Simulation summary

ordered ZnS0.5Se0.5 (R-3m) by r2SCAN => electronic density of states near the Fermi level (within about 0.2 eV) 0.188 states/eV per atom, avg. Fermi velocity v_F 3.186 10⁵ m/s